Bi$_{2}$Ca$_{4}$O (I4/mmm, No. 139)
functional: HSE06 + spin-orbit coupling
a-axis electrical conductivity per relaxation time σ/τ of the undoped material at 600 K: 0.00078 ×10¹⁸ per Ω m s
a-axis electrical conductivity per relaxation time σ/τ of the undoped material at 900 K: 0.024 ×10¹⁸ per Ω m s
σ$_{cc}$/τ at zero doping and T = 600 K: 0.00033 ×10¹⁸ per Ω m s
σ$_{cc}$/τ at zero doping and T = 900 K: 0.011 ×10¹⁸ per Ω m s

antimony telluroiodide (SbTeI) (C2/m, No. 12)
functional: r2SCAN + spin-orbit coupling
remark: The undoped crystal's own electrons and holes change the coefficient by 10 μV/K or more up to 10¹⁹ per cm³ at 900 K, and the second set's often at heavier doping and lower temperature too. Those values hang on the gap, and on giving electrons and holes the same relaxation time. r2SCAN usually makes a gap too narrow. HSE06 gives these bands a gap of 1.04 eV
intrinsic electrical conductivity in the most conductive direction divided by the relaxation time at 600 K: 0.0041 ×10¹⁸ per Ω m s
intrinsic electrical conductivity in the most conductive direction divided by the relaxation time at 900 K: 0.099 ×10¹⁸ per Ω m s
electrical conductivity divided by relaxation time (undoped, second-best conducting axis, 600 K): 0.0028 ×10¹⁸ per Ω m s
electrical conductivity divided by relaxation time (undoped, second-best conducting axis, 900 K): 0.063 ×10¹⁸ per Ω m s
smallest principal value of intrinsic σ/τ at 600 K: 0.0012 ×10¹⁸ per Ω m s
smallest principal value of intrinsic σ/τ at 900 K: 0.032 ×10¹⁸ per Ω m s

NiSi$_{3}$P$_{4}$ (I-42m, No. 121)
functional: HSE06 + spin-orbit coupling
a-axis electrical conductivity per relaxation time σ/τ of the undoped material at 600 K: 0.0027 ×10¹⁸ per Ω m s
a-axis electrical conductivity per relaxation time σ/τ of the undoped material at 900 K: 0.096 ×10¹⁸ per Ω m s
σ$_{cc}$/τ at zero doping and T = 600 K: 0.0021 ×10¹⁸ per Ω m s
σ$_{cc}$/τ at zero doping and T = 900 K: 0.070 ×10¹⁸ per Ω m s

Ca$_{3}$IrC$_{3}$N$_{3}$ (P6$_{3}$/m, No. 176)
functional: HSE06 + spin-orbit coupling
undoped electrical conductivity over relaxation time at 900 K: 0.0022 ×10¹⁸ per Ω m s

ZrPbS$_{3}$ (Pnma, No. 62)
functional: r2SCAN + spin-orbit coupling
undoped electrical conductivity over relaxation time at 900 K: 0.00069 ×10¹⁸ per Ω m s

HfZr2Pd4As4 (Pm)
functional: r2SCAN + spin-orbit coupling
remark: The undoped crystal's own electrons and holes change the coefficient by 10 μV/K or more up to 10²⁰ per cm³ at 300 K, up to 10²¹ at 600 K and up to 10²¹ at 900 K, and the second set's often at heavier doping and lower temperature too. Those values, of which some even have their sign reversed, hang on the overlap, and on giving electrons and holes the same relaxation time. r2SCAN can close a real gap. HSE06 gives these bands no gap
undoped electrical conductivity over relaxation time at 300 K: 18 ×10¹⁸ per Ω m s
undoped electrical conductivity over relaxation time at 600 K: 21 ×10¹⁸ per Ω m s
undoped electrical conductivity over relaxation time at 900 K: 23 ×10¹⁸ per Ω m s

CoMoB (Pnma, No. 62)
functional: HSE06 + spin-orbit coupling
σ$_{cc}$/τ at zero doping and T = 300 K: 100 ×10¹⁸ per Ω m s
σ$_{cc}$/τ at zero doping and T = 600 K: 100 ×10¹⁸ per Ω m s
σ$_{cc}$/τ at zero doping and T = 900 K: 100 ×10¹⁸ per Ω m s

Ag$_{2}$SrTe$_{2}$ (P-3m1, No. 164)
functional: HSE06 + spin-orbit coupling
a-axis electrical conductivity per relaxation time σ/τ of the undoped material at 900 K: 0.00025 ×10¹⁸ per Ω m s
σ$_{cc}$/τ at zero doping and T = 900 K: 0.00026 ×10¹⁸ per Ω m s

Sn$_{2}$BaO$_{3}$ (Imma, No. 74)
functional: HSE06 + spin-orbit coupling
a-axis electrical conductivity per relaxation time σ/τ of the undoped material at 600 K: 5.3e-05 ×10¹⁸ per Ω m s
a-axis electrical conductivity per relaxation time σ/τ of the undoped material at 900 K: 0.0059 ×10¹⁸ per Ω m s
undoped electrical conductivity over relaxation time along the b axis at 600 K: 2.3e-05 ×10¹⁸ per Ω m s
undoped electrical conductivity over relaxation time along the b axis at 900 K: 0.0028 ×10¹⁸ per Ω m s
σ$_{cc}$/τ at zero doping and T = 600 K: 1.8e-05 ×10¹⁸ per Ω m s
σ$_{cc}$/τ at zero doping and T = 900 K: 0.0020 ×10¹⁸ per Ω m s

Ga$_{2}$CaBa$_{2}$P$_{4}$ (C2/m, No. 12)
functional: r2SCAN + spin-orbit coupling
remark: The undoped crystal's own electrons and holes change the coefficient by 10 μV/K or more up to 10¹⁹ per cm³ at 600 K and up to 10²⁰ at 900 K, and the second set's often at heavier doping and lower temperature too. Those values, of which some even have their sign reversed, hang on the gap, and on giving electrons and holes the same relaxation time. r2SCAN usually makes a gap too narrow. HSE06 gives these bands a gap of 0.86 eV
intrinsic electrical conductivity in the most conductive direction divided by the relaxation time at 300 K: 0.00064 ×10¹⁸ per Ω m s
intrinsic electrical conductivity in the most conductive direction divided by the relaxation time at 600 K: 0.23 ×10¹⁸ per Ω m s
intrinsic electrical conductivity in the most conductive direction divided by the relaxation time at 900 K: 2.1 ×10¹⁸ per Ω m s
electrical conductivity divided by relaxation time (undoped, second-best conducting axis, 300 K): 0.00022 ×10¹⁸ per Ω m s
electrical conductivity divided by relaxation time (undoped, second-best conducting axis, 600 K): 0.066 ×10¹⁸ per Ω m s
electrical conductivity divided by relaxation time (undoped, second-best conducting axis, 900 K): 0.52 ×10¹⁸ per Ω m s

Rb2Au3Tl (Pmma)
functional: r2SCAN + spin-orbit coupling
remark: The undoped crystal's own electrons and holes change the coefficient by 10 μV/K or more up to 10²⁰ per cm³ at 300 K, up to 10²⁰ at 600 K and up to 10²¹ at 900 K, and the second set's often at heavier doping and lower temperature too. Those values, of which some even have their sign reversed, hang on the overlap, and on giving electrons and holes the same relaxation time. r2SCAN can close a real gap. HSE06 gives these bands no gap
σ$_{cc}$/τ at zero doping and T = 300 K: 35 ×10¹⁸ per Ω m s
σ$_{cc}$/τ at zero doping and T = 600 K: 37 ×10¹⁸ per Ω m s
σ$_{cc}$/τ at zero doping and T = 900 K: 39 ×10¹⁸ per Ω m s

SnAg$_{2}$CaS$_{4}$ (I-42m, No. 121)
functional: r2SCAN + spin-orbit coupling
undoped electrical conductivity over relaxation time at 900 K: 0.0014 ×10¹⁸ per Ω m s